## wurtzite AlN, Re$_\text{Al}$ center, charge +3, spin 1/2, about Cs symmetry, nucleus: Al with 4 N at 1.86 to 2.01 Å, 3.23 Å from the atom with the most spin
PBEsol on HSE06 geometries results
²⁷Al C$_{Q}$: 10.6 MHz
atomic spin population (Voronoi partitioning): 0.015 electrons